Simulation summary

Crystal; Symmetry; Functional; Energy of mixing from Y3ScO6 and La3ScO6 in the R-3 structure [meV/atom]
triclinic ScYLa2O6; No. 1; SG4; 10.66